| crystal | symmetry | case | method | result |
|---|---|---|---|---|
| Ag2GeTe3 | #44 | (101) slab | r2SCAN+rVV10 | surface energy 0.4 J/m2 |
| MnCa2F6 | #136 | (103) slab | r2SCAN+U | surface energy 0.6 J/m2 |
| Al4NiSr | #63 | - | DFT (r2SCAN) | root-mean-square Fermi velocity 7.16 10⁵ m/s; plasma frequency along a 6.08 eV; plasma frequency along b 3.42 eV; plasma frequency along c 4.55 eV |
| Y2Au3Cd3 | R3m | neutral Cd vacancy, Cd-rich | DFT (r2SCAN) | formation energy 0.2 eV |
| spinel Rh2CdO4 | - | - | r2SCAN+rVV10 | formation energy -1.1 eV/atom |
| HfCu2Ba2Se5 | #12 | - | DFT (r2SCAN) | electronic permittivity by r2SCAN 8.35 |
| Ge3SiO8 | P3221 | - | DFT (r2SCAN) | bulk modulus 43 GPa |
| La8Si8CO28 | #1 | spin polarization neglected | DFT (r2SCAN) | density 5.01 g/cm³; cohesive energy 6.77 eV/atom |